First-principles data

CaMg3CdO5 (space group Imm2)
functional: PBEsol
average distance from Ca to its 6 nearest neighbors: 2.274 Å